formula & space group & theory & result \\
\hline
Ca$_3$TiOS$_4$ & #12 & r2SCAN & formation enthalpy -2.37 eV per atom \\
Ba$_2$Ti$_2$Te$_5$ & #2 & r2SCAN & average volume per atom 34.4 Å³/atom \\